Calculated properties

crystal, space group, case, method, remark, result
Ta at the Σ3(112)[1-10] symmetric tilt GB in fcc Ir, -, "solute in place of Ir, solute density per area 5.52 nm⁻²", LAK + Landauer transport, the same calculation in r2SCAN missed its lab check on pure metals' clean boundaries; the solute hardly binds there; the solute's site lies off the boundary plane; may not be converged, added area-specific resistance vs. the undoped boundary 0.355 fΩ m²; area-normalized resistance 0.958 fΩ m²; mean probability of electron backscattering at the interface 65.3 %; Landauer conductance divided by cross-sectional area 0.6818 ×10¹⁵ S/m²
polar orthorhombic Hf0.5Zr0.5O2(111) thin film (space group Pca2_1) with iridium (111) top and bottom electrodes shorted together, -, "6 cation planes thick, ordered alloy, fcc Ir strained to fit the film, abrupt single-domain model, polarization counted from cubic fluorite, with 1/2 H added for each outermost cation at its top interface", PBEsol on r2SCAN+rVV10 geometries, not checked against measurements, "average electron barrier of the two contacts, poled up minus poled down -0.16 eV; energy per unit area for upward polarization relative to downward 0.01 J/m²"
the aqueous cleavage of the Ta-O bond of TaO(OH)2-OTaO(OH)2 (a cluster model of Ta2O5) by F⁻, -, "3 further explicit waters, etchant at 1 mol/L, a path on which the metal first binds the new group", ωB97M-V/SMD//B3LYP-D4, "this method missed its lab check; the metal has fewer neighbors than in many solids, so may react far more easily than its film; the metal may hold too few waters; ωB97M-V's barriers on metals are below measured ones; forms with a further bridge, which can be much lower, were left out", "log₁₀(k_TST/s⁻¹) per bond (25 °C, [etchant] = 1 M) 2.0"
alpha-Al2O3, -, "Ir_{i}, lowest formation energy configuration for each q", r2SCAN, the supercell may bias an open shell's anisotropy; not checked against measurements, "lowest diagonal component of the elastic dipole tensor in its principal axes, for charge state +2 and a Fermi level at the valence band edge (positive if it swells the crystal) 20.3 eV; intermediate principal double-force moment of the defect (elastic dipole, positive = expansive), charge +2, Fermi level at the top of the valence band 23.7 eV; largest eigenvalue of the defect force-dipole tensor at charge +2, with the Fermi level at the valence band edge (positive when the defect expands the lattice) 48.2 eV"
gas-phase reaction ZnCl2 + CH3CH(CH3)OH → Zn(CH3CH(CH3)O)Cl + HCl, -, -, collision-limit rate theory on PBE0-D3(BJ)//ωB97X-D3(BJ), "the same calculation in ωB97M-V missed its lab check on rates; no saddle was found, and the real rate may be far lower", log10 of an upper limit on the rate constant (cm³ molecule⁻¹ s⁻¹) at 100 °C in the high-pressure limit -22.2; log10 of an upper limit on the rate constant (cm³ molecule⁻¹ s⁻¹) at 200 °C in the high-pressure limit -19.6; log10 of an upper limit on the rate constant (cm³ molecule⁻¹ s⁻¹) at 300 °C in the high-pressure limit -17.9; log10 of an upper limit on the rate constant (cm³ molecule⁻¹ s⁻¹) at 400 °C in the high-pressure limit -16.7
gaseous Mn(OAc)2, -, name: bis(acetato)manganese, binary-encounter-Bethe (BEB) theory on G0W0 levels//ωB97X-D3(BJ), not checked against measurements, "electron-impact ionization rate constant (Maxwellian EEDF, T_e = 2 eV) 2.4e-16 m³/s; electron-impact ionization rate constant (Maxwellian EEDF, T_e = 3 eV) 2.4e-15 m³/s; electron-impact ionization rate constant (Maxwellian EEDF, T_e = 5 eV) 1.8e-14 m³/s; electron-impact ionization rate constant (Maxwellian EEDF, T_e = 10 eV) 1.1e-13 m³/s"
otherwise clean InSb(110), -, "reaction AsH2C(CH3)3(g) + CH3* → AsHC(CH3)3* + CH4(g) (exchange with a surface group; the molecule's H atom bonds to the surface group's C atom, and the rest of the molecule stays on the surface) at a surface In atom, a neighbouring Sb bears H, 1.80 nm² cell", ωB97M-V//r2SCAN+rVV10, not checked against measurements, activation barrier from the adsorbed state 1.39 eV; TS energy vs. separated reactants 0.38 eV; reverse barrier from the adsorbed products 1.58 eV
zinc-blende InP, F-43m, "C on P's site next to C on P's site, in its lowest form at each charge", HSE06, the pair may not be bound, "change in defect formation energy at -1.5% volumetric strain under hydrostatic deformation, charge state -2, Fermi level at the VBM -289 meV; change in defect formation energy at +1.5% volumetric strain under hydrostatic deformation, charge state -2, Fermi level at the VBM 274 meV; change in defect formation energy at -2% biaxial strain in the (001) plane, most favorable orientation, charge state -2, Fermi level at the VBM -528 meV; change in defect formation energy at +2% biaxial strain in the (001) plane, most favorable orientation, charge state -2, Fermi level at the VBM 77 meV; change in defect formation energy at -1% strain under uniaxial stress along [110] for charge state -2, most favorable orientation, Fermi level at the VBM -204 meV; change in defect formation energy at +1% strain under uniaxial stress along [110] for charge state -2, most favorable orientation, Fermi level at the VBM 18 meV"